HISS predicts that a MnSnAgTe3(100) slab [P21/m, monoclinic] (slab thickness = 15.1 Å) has a calculated band-gap energy of 0.00 eV.